Crystal	Space group	Case	Method	Remark	Result	observed
In₅Al₂As₅Sb₂	R3m, #160	-	SevenNet-0 (machine-learned potential)	-	shear modulus (Hill average) 16.48 GPa; Young's modulus (Hill average) 43.99 GPa; elastic constant C11 67.14 GPa; elastic constant C12 32.97 GPa; elastic constant C13 31.79 GPa; elastic constant C33 72.47 GPa	-
ordered NbPSe₀.₇₅S₀.₂₅	C2, #5	-	PBEsol	-	mean distance from Se to its 4 nearest neighbours 2.688 Å; mean distance from S to its 4 nearest neighbours 2.632 Å	-
FeCoNi	I4mm	(100) surface, 4.9 Å film	PBEsol	-	density of states within about 0.2 eV of the Fermi level 1.235 states/eV per atom; spin polarisation near the Fermi level -70.25 %; largest spin moment on one atom 2.811 μB	-
dicobalt carbide (1 0 0) surface	Pnnm, #58	4.3 Å slab	WC	doubtful: it includes the strain energy of another functional's geometry	surface energy 2.83 J/m²	-
diamond cubic elemental silicon	Fd3̄m, #227	-	PBE	-	theoretical band gap 0.60 eV	band gap 1.11 eV (diamond, 298 K)
In₂GaP₃	Imm2, #44	-	HSE06@PBE	-	theoretical widest gap near the Fermi level 1.530 eV; theoretical gap between filled and empty levels 1.530 eV	-
Ge2SSe	Pmc21	sheet, 1 layer	LDA	-	electron affinity 3.53 eV	-
Cd₃PbSn₂S₆	Pm, #6	-	PBE	-	volume 23.5 Å³ per atom	-